Formula  Space group  Method  Calculated band gap [eV]
Sr3Li4As2P2  #71  HSE06  0.6